r²SCAN on r²SCAN+rVV10 geometries gives a W atom (in F5W; bonded to 5 F, and to 2 O of the surface) of reacted WF6 (split into F5W (on Al and O) and F (on Al)) on clean a-Al2O3 slab (θ = 0.90 nm⁻²) (remark: one small patch, and a learned potential made the glass; other products may be lower; less sure, as electrons probably drifted into a level that the hole pulls down) a Bader charge of W (with the core hole, counting its charge) of 3.07 e and an adsorbate's gain of Bader electrons with the core hole (which overstates the charge transfer) of 0.74.

r²SCAN on r²SCAN+rVV10 geometries gives a surface W atom (bonded to 2 O and 10 W, and to C of the adsorbate; 1.1 Å below the adsorbate-free surface's top heavy atom) beside the adsorbed product of the step ZnEt2 → ZnEt* + Et* on W(110), with half a layer of O in threefold hollows (2×1) (coverage 0.88 per nm²) (remark: the product may have lower forms) a Bader charge of W (ground state) of 0.76 e and a Bader charge of W (with the core hole, counting its charge) of 0.20 e.